formula; theory; remark; thermochemical threshold energy at 0 K [eV]
gas-phase dissociative electron attachment e⁻ + PbMe → Pb + CH3⁻; B2GP-PLYP-D3(BJ)//ωB97X-D3(BJ); "not checked against measurements; an atom's spin-orbit lowering may be too small"; 1.63